Within DFT-r2SCAN, Pb substituting for Ga (site 1 of 2) in MnGa2S2Se2 (C2) (1 in 10) is found to have an a of 7.908 angstrom, a length of lattice vector b of 10.61 angstrom, a lattice parameter c of 5.594 angstrom, an average of the 4 shortest interatomic distances from the doping site of 2.729 angstrom and a volumetric strain based on volume per atom of 2.930 %. The (100) surface of CsCo2P2 (I4/mmm) (7.3 Å film) was studied in DFT-r2SCAN, where its average nearest-neighbor distance equals 2.439 angstrom, its height difference between the highest and lowest nuclei in the film equals 5.889 angstrom and its shortest interatomic distance equals 2.115 angstrom. Within DFT (LDA), TiSi7C8 (Cm) is found to have a calculated largest gap near EF of 1.525 eV and a calculated HOMO-LUMO gap of 1.525 eV. Within DFT-PBEsol, a neutral H interstitial in K2NaCoN6O12 (Fm-3) (44-atom cell, from the pure elements) (remark: doubtful: the cell isn't fully relaxed) is found to have a ΔEf of 0.66 eV. A neutral Ba interstitial in Ba2Zn3Ga4Sn (P-4m2) (30-atom cell, from the pure elements) was studied in optB88-vdW (remark: doubtful: it includes the strain energy of another functional's geometry), where its ΔEf equals 2.76 eV. Within DFT (LDA), BiYLaTe (#160) (remark: doubtful: it includes the strain energy of another functional's geometry) is found to have a ΔEf of -1.31 eV atom⁻¹. Within DFT-PBEsol, a substitutional boron impurity at the nitrogen site in InTi3N (#65) (sublattice concentration 1/6) is found to have a DOS near EF (about ±0.4 eV) of 0.671 states/eV per atom. WNb11 (#71) was studied in DFT-PBEsol, where its bulk modulus B0 equals 191 GPa. A substitutional germanium impurity at the arsenic site in Ta4C2SbAs (#187) (sublattice concentration 1/4) was studied in PET-OMAD-S (machine-learned potential), where its substitutional energy equals 0.44 eV. A (100) film of Al2BP3 (about 7 Å thick (on the ordered crystal's own axes), with Sb for the outermost P) was studied in DFT-PBEsol (remark: doubtful: the gap is so narrow that the bands may be crossed or inverted), where its calculated minimum direct band gap equals 0.133 eV. Within DFT-HSE06, the (100) surface of Mg4Ag3 (I4/mmm) (8.3 Å film) is found to have a DOS near EF (about ±0.2 eV) of 0.297 states/eV per atom. The (11-20) face of Ga2Mo3TiC2 (#156) (6.1-Å-thick slab) was studied in r2SCAN+D3(BJ)-ATM (remark: doubtful: it includes the strain energy of another functional's geometry), where its surface energy γ equals 2.69 J m-2. Within optB86b-vdW, the (100) face of SnSc3O (#127) (9.2-Å-thick slab) is found to have an electron work function of 2.93 eV. The (110) face of AuPt3 (#47) (4.6-Å-thick slab) was studied in DFT-HSE06 (remark: doubtful), where its DOS near EF (about ±0.2 eV) equals 0.842 states/eV per atom. Within MS1, a substitutional barium impurity at the lutetium site in scheelite lutetium phosphate (sublattice concentration 1/4) is found to have a net magnetic moment of the simulation cell (spin only) of 1 Bohr magnetons and a highest spin moment of any atom of 0.304 Bohr magnetons. Within DFT-PBEsol, V3Si4Ge2 (#5) is found to have a DOS near EF (about ±0.4 eV) of 0.488 states/eV per atom and an energy relative to the composition-weighted average of VSi2 and VGe2 in their P6222 forms of 25.33 meV atom⁻¹.